r²SCAN+rVV10 predicts that Gd3LaO6 (P3m1) (remark: doubtful: it includes the strain energy of another functional's geometry) has a formation energy of -3.7 eV per atom.
PBE gives AgAl2CuS4 (I-4) (remark: without LO-TO splitting) a highest zone-center phonon of 431 cm⁻¹.
PBE predicts that NbO4V (Pmmm) has a lattice constant a of 2.976 Å, a lattice constant b of 6.690 Å, a lattice constant c of 6.731 Å, a density of 5.151 g/cm³, a mean distance to the nearest neighbour of 1.993 Å and a shortest distance from O to its first shell of neighbours of 1.988 Å.
r²SCAN+D3(BJ) predicts that NbReS2Te2 (Pmn2_1) (+1.2% (001) biaxial strain) has a longest distance from Nb to its first shell of neighbours of 2.886 Å and a strain normal to the (001) plane of -1.136 %.
PBEsol predicts that wurtzite AlP (shear strain of +1.12% between the [11-20] and [0001] directions) has a mean distance to the nearest neighbour of 2.364 Å, a shortest distance from P to its first shell of neighbours of 2.364 Å and a longest distance from P to its first shell of neighbours of 2.376 Å.
PBEsol predicts that SnSi9C2 (Cm) has a formation energy of 0.2 eV per atom.
optB88-vdW predicts that K3NaO6Se2 (P-3) has a hole mass (harmonic mean over directions) of 2.255 m_e.
optB88-vdW gives 1T-Se2Ta (-2% (0001) biaxial strain) (remark: without LO-TO splitting) a highest zone-center phonon of 261 cm⁻¹.
PET-OMat-S (machine-learned potential) gives Si7Sn5 (Cm) a shear modulus (Hill average) of 33.40 GPa, a Young's modulus (Hill average) of 83.54 GPa, a Poisson's ratio (Hill average) of 0.251, a Vickers hardness (empirical estimate) of 5.044 GPa, a longitudinal speed of sound in a polycrystal of 4.913 km/s and a transverse speed of sound in a polycrystal of 2.835 km/s.
PET-OMat-S (machine-learned potential) predicts that ReSe8TaW2 (P-6m2) (remark: doubtful: it includes the strain energy of another functional's geometry) has a formation energy of -0.5 eV per atom.
When Si (Fd-3m) is measured, the shear modulus is 64.1 GPa and the Young's modulus is 179 GPa. PBE predicts that lonsdaleite Si has a shear modulus (Hill average) of 64.19 GPa, a Young's modulus (Hill average) of 154.9 GPa, an elastic constant C11 of 183.9 GPa, an elastic constant C12 of 46.37 GPa and an elastic constant C13 of 30.78 GPa.
PBEsol predicts that Co8NbTa2Ti (R3m) (+0.8% uniaxial deformation along [0001]) has a volume of 12 Å³ per atom.
optB86b-vdW predicts that IrPd3Si4 (Pm) (keeping the IrNi3Si4 lattice) has a calculated band gap of 0.0 eV.
PBEsol gives BeY2As2Te (P-6m2) (on the lattice of BeLa2As2Te) a hole mass (harmonic mean over directions) of 0.324 m_e.
PET-OMat-S (machine-learned potential) gives Ru2Pt (P-3m1) a formation energy of 0.0 eV per atom.
PET-OMAD-S (machine-learned potential) gives B3In2N5 (R3m) an elastic constant C11 of 212.6 GPa, an elastic constant C12 of 196.6 GPa, an elastic constant C13 of 145.2 GPa, an elastic constant C33 of 524.3 GPa and an elastic constant C44 of -107.2 GPa.
PBEsol gives AuInS3 (Cc) (-1.5% (001) biaxial strain) a volume of 23 Å³ per atom.
r2SCAN gives AlB3P4 (Cm) a mean distance from the B site to its 4 nearest neighbours of 2.019 Å.
MS2 gives HfO6RuSr2 (C2/m) (+1.5% (001) biaxial strain) a magnetic moment of 0.2 μB per atom.
PET-OMat-S (machine-learned potential) gives ordered Hf0.25Ti0.75N (Cmmm) (+2% (100) biaxial strain) a volume of 10 Å³ per atom.
PBEsol gives ordered Pt2Ge0.5Si0.5 (C2/m) (under an applied pressure of 3 GPa) a density of states within about 0.2 eV of the Fermi level of 0.249 states/eV per atom.
In the lab, SiC (6H, P63mc) shows a hole mass of 1 m_e (p-type, Hall measurements). GFN1-xTB (tight binding) predicts that SiC (P3m1) (-3% biaxial strain in the (10-10) plane) has a hole mass (harmonic mean over directions) of 0.828 m_e, an energy relative to the unstrained cell of 30.09 meV/atom and a mean in-plane stress, positive in tension of -14.69 GPa.
PBEsol predicts that N2O3Zr3 (Cmc2_1) (+2% (100) biaxial strain) has a longest distance from O to its first shell of neighbours of 2.361 Å and a strain normal to the (100) plane of -1.830 %.
In the lab, WO3 (Pm-3m) shows a formation enthalpy of -843 kJ/mol, or -2.18 eV/atom (ReO3 type). PBE gives WO3 (Pm-3m) a formation energy of -2.1 eV per atom.
PBE predicts that a sheet of GeS (+0.5% biaxial strain in its plane) has an electron affinity of 3.3 eV.
PBEsol gives RuSn2 (I4/mcm) a density of states within about 0.2 eV of the Fermi level of 0.659 states/eV per atom.
AM05 predicts that CdMgSSe (P3m1) (-0.8% (10-10) biaxial strain) has a volume of 26 Å³ per atom.
PBE gives TiGe (P63mc) (on the lattice of SnGe) a mean distance to the nearest neighbour of 2.672 Å and a mean distance from the Ti site to its 4 nearest neighbours of 2.690 Å.
PBEsol predicts that Rb4KNaAu2O2 (P4/mmm) (-4.5% biaxial strain in the (001) plane) (remark: doubtful: the gap is so narrow that the bands may be crossed or inverted) has a calculated smallest direct gap of 0.150 eV.
PBEsol predicts that FeLi2NiO4 (I-4m2) (remark: doubtful: it includes the strain energy of another functional's geometry) has a formation energy of -1.4 eV per atom.
vdW-DF-C09 gives cubic perovskite BaO3Ti (ε = +1.5% along [110], all other strain components zero) (remark: doubtful) a hole mass (harmonic mean over directions) of 1.118 m_e.
MACE-MPA-0 (machine-learned potential) gives AlGa2InS6 (Cm) a lowest optical phonon at the zone centre (negative if imaginary) of 48.87 cm⁻¹.